DFT results

Formula; Space group; System; Method; Remark; Result
GaAl3O6; R-3; Al on Ga's site, in the growth that favours it most; r2SCAN with HSE06 band edges; Its formation energy is below zero at every Fermi level, so either the crystal takes up this defect in bulk, or a competing phase that would limit it isn't listed; formation energy with the Fermi level at midgap -0.18 eV
CaCu₃Ru₄O₁₂; Im3̄; -; r2SCAN meta-GGA; -; magnetic moment 0.2 μB/atom
BaMgF₄; Cmc2₁; F vacancy, site 4a at 0 0.48 0.35; DD-RSH-CAM; -; "(+/0) level relative to the valence band maximum 10.53 eV; (+/0) level's depth below the conduction band minimum 2.70 eV; (0/-) level relative to the valence band maximum 10.74 eV; (0/-) level's depth below the conduction band minimum 2.48 eV"
MgCo2Si; P4/mmm; (100) surface, ending in 2 Co over MgSi; r2SCAN meta-GGA; -; work function 4.5 eV
Nd(IO₃)₃; P2₁/c; Hf substituting for Nd; r2SCAN with HSE06 band edges; -; "ZPL energy for hole capture by the -1 charge state 2.68 eV; lattice reorganization energy λ (h⁺ capture, initial q = -1) 1.14 eV; mean phonon energy of the q → q + 1 hole-capture transition with q = -1 40 meV; lower-bound estimate of the Huang–Rhys parameter S for hole trapping in charge state -1 28.3; classical energy barrier for hole capture by multiphonon emission at charge -1 0.52 eV; luminescence band maximum for radiative capture of a hole by the defect with charge -1 1.55 eV"
NiVO₄; C2/m; neutral O vacancy, site 4i at 0.14 0 1.0, O-rich; r2SCAN+U; -; "formation energy without structural relaxation 3.19 eV; net moment change 2 μ_B"
(010)-oriented Ca₂FeGaO₅ surface; Pnma; terminated by a half-occupied layer of O over Fe, from the bulk band edges; r2SCAN+U; -; ionization potential (IP) 5.5 eV
(100)-oriented Sc₂ZrO surface; Cmmm; terminated by Sc₂ZrO over Sc₂ZrO; r2SCAN meta-GGA; -; "shift of the outer Sc atoms toward the vacuum, relative to the slab midplane 0.00 Å; shift of the outer O atoms toward the vacuum, relative to the slab midplane 0.13 Å; shift of the outer Zr atoms toward the vacuum, relative to the slab midplane -0.14 Å"
(111)-oriented L21 Co₂VSi surface; -; terminated by a half-occupied layer of Si over Co; r2SCAN meta-GGA; -; sphere-integrated magnetic moment of the topmost vanadium atoms 0.39 μ_B
(101)-oriented LaNiRhSbP surface; P4/nmm; terminated by La over NiP; r2SCAN meta-GGA; -; work function 3.1 eV
R-Nb2O5; C2/m; Cr on Nb's site; r2SCAN with HSE06 band edges; -; emission FWHM at 300 K for hole capture in charge state -1 0.63 eV
SrHfₓRu₁₋ₓO₃ (x = 0.5); I4/mcm; random alloy; r2SCAN meta-GGA; The cell didn't keep the structure that is given, since the atoms of one kind of site moved 0.26 Å together, so its values are those of a distorted form; volume per atom 13 Å³/atom